[ωB97X-D3(BJ)] product complex of the gas-phase protolysis MoHCp(CO)3 + CH3OH → MoH(CH3O)(CO)3 + CpH, multiplicity = 1: Mo-C distance (bond that the reaction breaks) = 2.24 Å, Mo-C Mayer bond order (bond that the reaction breaks) = 2.55, H-O distance (bond that the reaction breaks) = 2.22 Å, H-O Mayer bond order (bond that the reaction breaks) = 0.00, Mo-O distance (bond that the reaction forms) = 2.12 Å, Mo-O Mayer bond order (bond that the reaction forms) = 0.69